DFT results

O vacancy decorated with 2 H atoms near the amorphous ZrO2/amorphous Al2O3 interface, 0.1 Å from interface 1 on the amorphous Al2O3 side by r2SCAN meta-GGA (remark: one site in one model; a nearby site is lower; a lower state of another sort isn't counted; the same calculation in HSE06 missed its lab check) → ε(+2/0) − E_VBM, a-ZrO2 2.66 eV